Simulation summary

AlN (P63mc), Ca on Al's site at the threading screw (c-type) dislocation, Burgers vector [0001], line along [0001], lowest core structure found, one defect per 10.0 Å of line by r²SCAN => nearest-neighbour distance of Ca in the bulk, charge state -1 2.20 Å, Löwdin atomic charge on Ca in the bulk (q = -1) 1.84 e
interstitial Ca solute atom in hydrogenated amorphous silicon carbonitride SiCN:H (21% H), charge state q = +2, lowest-energy site per supercell, averaged over supercells by r²SCAN (remark: this method missed its lab check; the glass is a bond-switching model; the guest binds to a flaw of the glass in some cells) => nearest-neighbour distance from Ca 2.39 Å
an extra Ca atom in phosphosilicate glass with one P to eight Si, charge 0, mean over cells' lowest sites by r²SCAN (remark: this method missed its lab check; the glass is a bond-switching model) => nearest-neighbour distance from Ca 2.19 Å